the Boltzmann equation for a metal (on r2SCAN's electron-phonon coupling, with PBEsol's spin-orbit correction) gives InHf2C MAX phase (spin-orbit: if heavy) an intrinsic (phonon-limited) resistivity ρ_e-ph at room temperature (r²SCAN plus SOC correction, if any) of 12.99 μΩ-cm, a ρ_el-ph (T = 300 K, lowest-resistivity direction) of 9.40 μΩ-cm, a ratio of the resistivity along the least conductive direction to that along the most conductive of 5.84, an electron λ_mfp (300 K, r2SCAN, any SOC correction applied) of 15.6 nm, a r2SCAN Drude scattering time τ of electrons at room temperature, including any SOC correction of 22.3 fs and an electrical resistivity of a square nanowire 8 nm wide at room temperature (r2SCAN, with any SOC correction) of 18.9 μΩ-cm.

phonons alone in r2SCAN, at 300 K predicts that Zn13La (Fm-3c) (spin-orbit: if heavy) has an intrinsic (phonon-limited) resistivity ρ_e-ph at room temperature (r²SCAN plus SOC correction, if any) of 18.93 μΩ-cm and an electron λ_mfp (300 K, r2SCAN, any SOC correction applied) of 11.5 nm.

phonons alone in r2SCAN, at 300 K predicts that GaMg3N (Pm-3m) (spin-orbit: if heavy) has an intrinsic (phonon-limited) resistivity ρ_e-ph at room temperature (r²SCAN plus SOC correction, if any) of 13.31 μΩ-cm and an electron λ_mfp (300 K, r2SCAN, any SOC correction applied) of 12.8 nm.

the Boltzmann equation for a metal (on r2SCAN's electron-phonon coupling, with PBEsol's spin-orbit correction) gives BiY4RbTe4 (R3m) (spin-orbit: if heavy) an intrinsic (phonon-limited) resistivity ρ_e-ph at room temperature (r²SCAN plus SOC correction, if any) of 67.42 μΩ-cm, a ρ_el-ph (T = 300 K, lowest-resistivity direction) of 45.26 μΩ-cm, a ratio of the resistivity along the least conductive direction to that along the most conductive of 70.41, an electron λ_mfp (300 K, r2SCAN, any SOC correction applied) of 4.8 nm, a r2SCAN Drude scattering time τ of electrons at room temperature, including any SOC correction of 8.5 fs and an electrical resistivity of a square nanowire 8 nm wide at room temperature (r2SCAN, with any SOC correction) of 61.2 μΩ-cm.

phonons alone in r2SCAN, at 300 K gives Zn2Cu3Ni (Pmmm) (spin-orbit: if heavy) an intrinsic (phonon-limited) resistivity ρ_e-ph at room temperature (r²SCAN plus SOC correction, if any) of 4.08 μΩ-cm and an electron λ_mfp (300 K, r2SCAN, any SOC correction applied) of 21.7 nm.

the Boltzmann equation for a metal (on r2SCAN's electron-phonon coupling, with PBEsol's spin-orbit correction) predicts that Hf3TiRu4 (Im-3m) (spin-orbit: if heavy) has an intrinsic (phonon-limited) resistivity ρ_e-ph at room temperature (r²SCAN plus SOC correction, if any) of 6.41 μΩ-cm, a phonon-limited resistivity at room temperature along the most conductive direction (r2SCAN, with any spin-orbit correction) of 6.41 μΩ-cm, a r2SCAN electrical resistivity anisotropy ratio (max/min, including any SOC correction) of 1.00, an electron λ_mfp (300 K, r2SCAN, any SOC correction applied) of 39.7 nm, a τ_Drude(300 K) of 44.1 fs and an electrical resistivity of a square nanowire 8 nm wide at room temperature (r2SCAN, with any SOC correction) of 36.6 μΩ-cm.

phonons alone in r2SCAN, at 300 K predicts that Ti3CN (C2/m) (spin-orbit: if heavy) has an intrinsic (phonon-limited) resistivity ρ_e-ph at room temperature (r²SCAN plus SOC correction, if any) of 31.48 μΩ-cm and an electron λ_mfp (300 K, r2SCAN, any SOC correction applied) of 8.2 nm.

phonons alone in r2SCAN, at 300 K gives Sc2B2Se (R-3m) (spin-orbit: if heavy) an intrinsic (phonon-limited) resistivity ρ_e-ph at room temperature (r²SCAN plus SOC correction, if any) of 26.03 μΩ-cm and an electron λ_mfp (300 K, r2SCAN, any SOC correction applied) of 8.7 nm.

phonons alone in r2SCAN, at 300 K gives Nb3Tc4ZnSi (I4mm) (spin-orbit: if heavy) an intrinsic (phonon-limited) resistivity ρ_e-ph at room temperature (r²SCAN plus SOC correction, if any) of 19.51 μΩ-cm and an electron λ_mfp (300 K, r2SCAN, any SOC correction applied) of 11.8 nm.

the Boltzmann equation for a metal (on r2SCAN's electron-phonon coupling, with PBEsol's spin-orbit correction) gives HfMgH4 (R-3m) (spin-orbit: if heavy) an intrinsic (phonon-limited) resistivity ρ_e-ph at room temperature (r²SCAN plus SOC correction, if any) of 18.43 μΩ-cm, a ρ_el-ph (T = 300 K, lowest-resistivity direction) of 12.88 μΩ-cm, a ratio of the resistivity along the least conductive direction to that along the most conductive of 10.27, an electron λ_mfp (300 K, r2SCAN, any SOC correction applied) of 11.3 nm, a r2SCAN Drude scattering time τ of electrons at room temperature, including any SOC correction of 11.4 fs and an electrical resistivity of a square nanowire 8 nm wide at room temperature (r2SCAN, with any SOC correction) of 25.0 μΩ-cm.

the Boltzmann equation for a metal (on r2SCAN's electron-phonon coupling, with PBEsol's spin-orbit correction) gives Lu4SiAsSe2 (P2/m) (spin-orbit: if heavy) an intrinsic (phonon-limited) resistivity ρ_e-ph at room temperature (r²SCAN plus SOC correction, if any) of 17.28 μΩ-cm, a phonon-limited resistivity at room temperature along the most conductive direction (r2SCAN, with any spin-orbit correction) of 16.78 μΩ-cm, a r2SCAN electrical resistivity anisotropy ratio (max/min, including any SOC correction) of 1.08, an electron λ_mfp (300 K, r2SCAN, any SOC correction applied) of 14.7 nm, a τ_Drude(300 K) of 17.6 fs and an electrical resistivity of a square nanowire 8 nm wide at room temperature (r2SCAN, with any SOC correction) of 49.0 μΩ-cm.

phonons alone in r2SCAN, at 300 K gives Na5Ca2LaN2 (P3m1) (spin-orbit: if heavy) an intrinsic (phonon-limited) resistivity ρ_e-ph at room temperature (r²SCAN plus SOC correction, if any) of 7.40 μΩ-cm and an electron λ_mfp (300 K, r2SCAN, any SOC correction applied) of 29.2 nm.

the Boltzmann equation for a metal (on r2SCAN's electron-phonon coupling, with PBEsol's spin-orbit correction) predicts that Al3ZrHf4C7 (P3m1) (spin-orbit: if heavy) has an intrinsic (phonon-limited) resistivity ρ_e-ph at room temperature (r²SCAN plus SOC correction, if any) of 26.29 μΩ-cm, a ρ_el-ph (T = 300 K, lowest-resistivity direction) of 17.82 μΩ-cm, a ratio of the resistivity along the least conductive direction to that along the most conductive of 30.08, an electron λ_mfp (300 K, r2SCAN, any SOC correction applied) of 17.9 nm, a r2SCAN Drude scattering time τ of electrons at room temperature, including any SOC correction of 21.6 fs and an electrical resistivity of a square nanowire 8 nm wide at room temperature (r2SCAN, with any SOC correction) of 42.7 μΩ-cm.

the Boltzmann equation for a metal (on r2SCAN's electron-phonon coupling, with PBEsol's spin-orbit correction) gives MoTaCN (P3m1) (spin-orbit: if heavy) an intrinsic (phonon-limited) resistivity ρ_e-ph at room temperature (r²SCAN plus SOC correction, if any) of 29.13 μΩ-cm, a phonon-limited resistivity at room temperature along the most conductive direction (r2SCAN, with any spin-orbit correction) of 28.06 μΩ-cm, a r2SCAN electrical resistivity anisotropy ratio (max/min, including any SOC correction) of 1.12, an electron λ_mfp (300 K, r2SCAN, any SOC correction applied) of 23.0 nm, a r2SCAN Drude scattering time τ of electrons at room temperature, including any SOC correction of 52.9 fs and an electrical resistivity of a square nanowire 8 nm wide at room temperature (r2SCAN, with any SOC correction) of 87.4 μΩ-cm.

phonons alone in r2SCAN, at 300 K predicts that AlNb2SiAs2 (P-4m2) (spin-orbit: if heavy) has an intrinsic (phonon-limited) resistivity ρ_e-ph at room temperature (r²SCAN plus SOC correction, if any) of 30.92 μΩ-cm and an electron λ_mfp (300 K, r2SCAN, any SOC correction applied) of 6.8 nm.

the Boltzmann equation for a metal (on r2SCAN's electron-phonon coupling, with PBEsol's spin-orbit correction) gives Sr2Li2K5Te3 (P-3m1) (spin-orbit: if heavy) an intrinsic (phonon-limited) resistivity ρ_e-ph at room temperature (r²SCAN plus SOC correction, if any) of 20.53 μΩ-cm, a phonon-limited resistivity at room temperature along the most conductive direction (r2SCAN, with any spin-orbit correction) of 13.99 μΩ-cm, a r2SCAN electrical resistivity anisotropy ratio (max/min, including any SOC correction) of 22.81, an electron λ_mfp (300 K, r2SCAN, any SOC correction applied) of 24.1 nm, a r2SCAN Drude scattering time τ of electrons at room temperature, including any SOC correction of 39.8 fs and an electrical resistivity of a square nanowire 8 nm wide at room temperature (r2SCAN, with any SOC correction) of 36.1 μΩ-cm.

phonons alone in r2SCAN, at 300 K gives Sc3TiN4 (Pm-3m) (spin-orbit: if heavy) an intrinsic (phonon-limited) resistivity ρ_e-ph at room temperature (r²SCAN plus SOC correction, if any) of 28.30 μΩ-cm and an electron λ_mfp (300 K, r2SCAN, any SOC correction applied) of 6.5 nm.

phonons alone in r2SCAN, at 300 K gives NiCuGaAl (F-43m) (spin-orbit: if heavy) an intrinsic (phonon-limited) resistivity ρ_e-ph at room temperature (r²SCAN plus SOC correction, if any) of 6.82 μΩ-cm and an electron λ_mfp (300 K, r2SCAN, any SOC correction applied) of 16.8 nm.

phonons alone in r2SCAN, at 300 K predicts that Zr2CN (R-3m) (spin-orbit: if heavy) has an intrinsic (phonon-limited) resistivity ρ_e-ph at room temperature (r²SCAN plus SOC correction, if any) of 12.76 μΩ-cm and an electron λ_mfp (300 K, r2SCAN, any SOC correction applied) of 8.7 nm.

phonons alone in r2SCAN, at 300 K gives Nb4As3Se (P-6m2) (spin-orbit: if heavy) an intrinsic (phonon-limited) resistivity ρ_e-ph at room temperature (r²SCAN plus SOC correction, if any) of 20.35 μΩ-cm and an electron λ_mfp (300 K, r2SCAN, any SOC correction applied) of 11.2 nm.

the Boltzmann equation for a metal (on r2SCAN's electron-phonon coupling, with PBEsol's spin-orbit correction) predicts that Pt5Te6 (R-3m) (spin-orbit: if heavy) has an intrinsic (phonon-limited) resistivity ρ_e-ph at room temperature (r²SCAN plus SOC correction, if any) of 26.45 μΩ-cm, a ρ_el-ph (T = 300 K, lowest-resistivity direction) of 19.35 μΩ-cm, a ratio of the resistivity along the least conductive direction to that along the most conductive of 5.16, an electron λ_mfp (300 K, r2SCAN, any SOC correction applied) of 8.1 nm, a r2SCAN Drude scattering time τ of electrons at room temperature, including any SOC correction of 12.7 fs and an electrical resistivity of a square nanowire 8 nm wide at room temperature (r2SCAN, with any SOC correction) of 34.1 μΩ-cm.

phonons alone in r2SCAN, at 300 K predicts that YSr4N3 (R-3m) (spin-orbit: if heavy) has an intrinsic (phonon-limited) resistivity ρ_e-ph at room temperature (r²SCAN plus SOC correction, if any) of 6.94 μΩ-cm and an electron λ_mfp (300 K, r2SCAN, any SOC correction applied) of 64.4 nm.

phonons alone in r2SCAN, at 300 K gives Mo4Nb3 (R-3m) (spin-orbit: if heavy) an intrinsic (phonon-limited) resistivity ρ_e-ph at room temperature (r²SCAN plus SOC correction, if any) of 5.04 μΩ-cm and an electron λ_mfp (300 K, r2SCAN, any SOC correction applied) of 18.4 nm.

phonons alone in r2SCAN, at 300 K gives ScS (P63/mmc) (spin-orbit: if heavy) an intrinsic (phonon-limited) resistivity ρ_e-ph at room temperature (r²SCAN plus SOC correction, if any) of 26.81 μΩ-cm and an electron λ_mfp (300 K, r2SCAN, any SOC correction applied) of 5.9 nm.

phonons alone in r2SCAN, at 300 K gives Sc3O4 (Pm-3m) (spin-orbit: if heavy) an intrinsic (phonon-limited) resistivity ρ_e-ph at room temperature (r²SCAN plus SOC correction, if any) of 16.98 μΩ-cm and an electron λ_mfp (300 K, r2SCAN, any SOC correction applied) of 10.4 nm.

phonons alone in r2SCAN, at 300 K gives NbSc2B5 (Cmcm) (spin-orbit: if heavy) an intrinsic (phonon-limited) resistivity ρ_e-ph at room temperature (r²SCAN plus SOC correction, if any) of 16.56 μΩ-cm and an electron λ_mfp (300 K, r2SCAN, any SOC correction applied) of 9.7 nm.

the Boltzmann equation for a metal (on r2SCAN's electron-phonon coupling, with PBEsol's spin-orbit correction) gives ZrSiTe (P4/nmm) (spin-orbit: if heavy) an intrinsic (phonon-limited) resistivity ρ_e-ph at room temperature (r²SCAN plus SOC correction, if any) of 25.69 μΩ-cm, a ρ_el-ph (T = 300 K, lowest-resistivity direction) of 17.82 μΩ-cm, a ratio of the resistivity along the least conductive direction to that along the most conductive of 12.46, an electron λ_mfp (300 K, r2SCAN, any SOC correction applied) of 13.8 nm, a r2SCAN Drude scattering time τ of electrons at room temperature, including any SOC correction of 22.1 fs and an electrical resistivity of a square nanowire 8 nm wide at room temperature (r2SCAN, with any SOC correction) of 43.2 μΩ-cm.

phonons alone in r2SCAN, at 300 K predicts that anti-rutile Ti2N (spin-orbit: if heavy) has an intrinsic (phonon-limited) resistivity ρ_e-ph at room temperature (r²SCAN plus SOC correction, if any) of 22.94 μΩ-cm and an electron λ_mfp (300 K, r2SCAN, any SOC correction applied) of 5.9 nm.

phonons alone in r2SCAN, at 300 K gives TiSiSe (P4/nmm) (spin-orbit: if heavy) an intrinsic (phonon-limited) resistivity ρ_e-ph at room temperature (r²SCAN plus SOC correction, if any) of 20.43 μΩ-cm and an electron λ_mfp (300 K, r2SCAN, any SOC correction applied) of 17.7 nm.

phonons alone in r2SCAN, at 300 K gives CrB-type CaSi (spin-orbit: if heavy) an intrinsic (phonon-limited) resistivity ρ_e-ph at room temperature (r²SCAN plus SOC correction, if any) of 36.95 μΩ-cm and an electron λ_mfp (300 K, r2SCAN, any SOC correction applied) of 9.4 nm.

phonons alone in r2SCAN, at 300 K predicts that Cs2Cl (P-3m1) (spin-orbit: if heavy) (remark: relaxed again to a volume 8% larger than its try's) has an intrinsic (phonon-limited) resistivity ρ_e-ph at room temperature (r²SCAN plus SOC correction, if any) of 11.05 μΩ-cm and an electron λ_mfp (300 K, r2SCAN, any SOC correction applied) of 56.1 nm.

phonons alone in r2SCAN, at 300 K gives ZnAg2Pd3 (P4/mmm) (spin-orbit: if heavy) an intrinsic (phonon-limited) resistivity ρ_e-ph at room temperature (r²SCAN plus SOC correction, if any) of 2.66 μΩ-cm and an electron λ_mfp (300 K, r2SCAN, any SOC correction applied) of 47.2 nm.